{"formula": "corundum-type Mg4Ta2O9", "sg": "P-3c1", "xc": "r2SCAN meta-GGA", "hole Fröhlich mass [m_e]": 3.7, "Fröhlich effective mass for electrons [m_e]": 1.4}
{"formula": "Ag₃TiF₇", "sg": "R3m, No. 160", "xc": "r2SCAN meta-GGA", "powder d_eff [pm/V]": 1.50, "maximum SHG coefficient d for parallel pump and harmonic polarizations [pm/V]": 2.68, "Miller's delta [pm/V]": 0.102}
{"formula": "TmCuSn", "sg": "P63/mmc", "case": "electrons", "xc": "r²SCAN with spin–orbit coupling", "remark": "The undoped crystal's own electrons and holes change the coefficient by 10 μV/K or more up to 10²¹ per cm³ at 300 K, up to 10²¹ at 600 K and up to 10²¹ at 900 K, and the second set's often at heavier doping and lower temperature too. Those values hang on the overlap, and on giving electrons and holes the same relaxation time. r2SCAN can close a real gap. In the DFT code and without spin-orbit coupling, HSE06 gives these bands no gap", "S (900 K, doping 1e+18 cm⁻³) [μV/K]": -5, "S (900 K, doping 1e+19 cm⁻³) [μV/K]": -5, "S (900 K, doping 1e+20 cm⁻³) [μV/K]": -6, "S (900 K, doping 1e+21 cm⁻³) [μV/K]": -8}
{"formula": "Cu₂HgGeSe₂S₂", "sg": "C2, No. 5", "case": "electrons in the conduction band", "xc": "r²SCAN with spin–orbit coupling", "remark": "The undoped crystal's own electrons and holes change the coefficient by 10 μV/K or more up to 10¹⁸ per cm³ at 300 K, up to 10¹⁹ at 600 K and up to 10¹⁹ at 900 K, and the second set's often at heavier doping and lower temperature too. Those values hang on the gap, and on giving electrons and holes the same relaxation time. r2SCAN usually makes a gap too narrow. HSE06 gives these bands a gap of 0.74 eV", "S (600 K, doping 1e+18 cm⁻³) [μV/K]": -79, "S (600 K, doping 1e+19 cm⁻³) [μV/K]": -102, "S (600 K, doping 1e+20 cm⁻³) [μV/K]": -88}
{"formula": "ZnIn2SnP4", "sg": "I-42m", "xc": "r2SCAN meta-GGA", "percent change in lattice parameter a per 1% change in volume": 0.34, "percentage lattice strain Δc/c at 1% volume dilatation": 0.31}
{"formula": "MgMnO(PO4)", "sg": "Cc", "case": "at 600 K", "xc": "r²SCAN+U", "median mean free path of heat carriers [nm]": 5.2, "median vg (heat carriers) [km/s]": 3.4, "median τ of heat-carrying phonons [ps]": 1.4}
{"formula": "Bi₂ZnF₁₂", "sg": "P-1, No. 2", "xc": "r²SCAN+rVV10", "vibrational Helmholtz free energy at 50 K [meV/atom]": 49, "vibrational Helmholtz free energy at 100 K [meV/atom]": 46, "vibrational Helmholtz free energy at 200 K [meV/atom]": 32, "vibrational Helmholtz free energy at 298 K [meV/atom]": 8, "vibrational Helmholtz free energy at 600 K [meV/atom]": -104, "vibrational Helmholtz free energy at 1000 K [meV/atom]": -309}
{"formula": "CaB₂S₄", "sg": "Cccm, No. 66", "xc": "r2SCAN meta-GGA", "formation energy from the elements [eV/atom]": -1.1}
{"formula": "alpha-Mg₂SiO₄", "xc": "r2SCAN meta-GGA", "gravimetric heat capacity (T = 300 K) [kJ/(kg K)]": 0.846}
{"formula": "CaCoN", "sg": "P4/mmm, No. 123", "xc": "r²SCAN+U and PBEsol+U", "frequency of the highest polar LO mode [cm⁻¹]": 864}
{"formula": "C₄H₆N₁₁NaO₂", "sg": "C2/c, No. 15", "case": "hole transport", "xc": "r²SCAN with spin–orbit coupling", "S (300 K, doping 1e+18 cm⁻³) [μV/K]": 630, "S (300 K, doping 1e+19 cm⁻³) [μV/K]": 432, "S (300 K, doping 1e+20 cm⁻³) [μV/K]": 239, "S (300 K, doping 1e+21 cm⁻³) [μV/K]": 73}
{"formula": "kesterite Ag₂ZnSiSe₄", "xc": "r2SCAN meta-GGA", "(∂Eg/∂T)_V at 300 K [meV/K]": -0.18, "zero-point vibrational correction to the bandgap without lattice expansion [meV]": -62, "explicit electron-phonon contribution to the Eg shift at 300 K (zero-point plus thermal) [meV]": -89}